Simulation summary

GGA-PBEsol gives a (100)-oriented AgCa2 surface (I4/mmm) (5.5 Å slab) a WF of 3.18 eV.
MS-B86bl predicts that a (010)-oriented RhZrAs surface (Pnma) (5.9 Å slab) has a WF of 4.00 eV.
GGA-PBEsol predicts that a (110)-oriented NiNbTa surface (Fmmm) (4.2 Å slab) has a WF of 4.13 eV.
GGA-PBEsol gives a (11-20)-oriented NiPdCo3 surface (R3m) (7.6 Å slab) a WF of 4.59 eV.
SOGGA predicts that a (001)-oriented BiSnAu2In surface (C2/m) (8.1 Å slab) (remark: doubtful: this method may have relaxed the cell to another structure than the given one) has a WF of 4.05 eV.
LDA predicts that the (311) surface plane of tricopper germanide (Cu3Ge) (Pm-3m) (4.4 Å slab) has a WF of 4.76 eV. When Cu3Ge (Pmmn) is measured, the work function is 4.47 eV (epitaxial film on sapphire, average value, Kelvin probe force microscopy).
r²SCAN predicts that a (10-11)-oriented Ga2Fe3 surface (R-3m) (16.7 Å slab) has a WF of 4.42 eV.
r²SCAN gives a (10-10)-oriented delafossite silver indium oxide surface (R-3m) (5.7 Å slab) a WF of 5.60 eV.
r2SCAN+SOC predicts that a (101)-oriented AlAu surface (P4/nmm) (8.8 Å slab) has a WF of 4.35 eV.
GGA-PBEsol gives the (10-10) surface of Pb2Sn2SeTe3 (R-3m) (3.8 Å film) (remark: doubtful) a WF of 4.34 eV.
optPBE-vdW predicts that the (110) surface of Ba3Ga2 (C2/c) (18.4 Å film) has a WF of 2.55 eV.
r²SCAN predicts that a (10-10)-oriented Ti2Si surface (P-62m) (5.9 Å slab) has a WF of 4.05 eV.
TM gives a (010)-oriented CrPdO4 surface (Cmmm) (9.5 Å slab) a WF of 6.28 eV.
HSE06 predicts that a film, in (001) orientation, of Sn6Pd4La (around 10 Å in thickness, indices relative to the ordered structure's axes, outermost Sn exchanged for In) has a WF of 4.25 eV.
N12-SX predicts that the (001) surface of IrSnSe (P21/c) (8.9 Å film) (remark: doubtful) has a WF of 4.76 eV.
GGA-PBEsol predicts that a (11-20)-oriented In2Au4Sb surface (R-3m) (5.4 Å slab) has a WF of 4.54 eV.